According to LDA, Ir2Rh3NiPt [P-1] (remark: doubtful: it includes the strain energy of another functional's geometry) has a formation energy referenced to the C2/m phases of Ir2Rh3Pt2 and Ir2Rh3Ni2 of 1.164 meV per atom.